Simulation summary

1. GaAl2InO6 (Pm): PBE (remark: doubtful: it includes the strain energy of another functional's geometry) formation energy -2.3 eV/atom